Calculated properties

Q: What does r2SCAN meta-GGA give for trigonal La2MgS3 [#164]?
A: The spectral reflectance R(λ) at 450 nm is 16 %, the spectral reflectance R(λ) at 550 nm is 26 %, the spectral reflectance R(λ) at 633 nm is 46 % and the spectral reflectance R(λ) at 650 nm is 49 %.

Task: estimate the r2SCAN meta-GGA result for BiZrS2 [C2/c].
Answer: spectral reflectance R(λ) at 450 nm 35 %, spectral reflectance R(λ) at 550 nm 35 %, spectral reflectance R(λ) at 633 nm 41 % and spectral reflectance R(λ) at 650 nm 42 %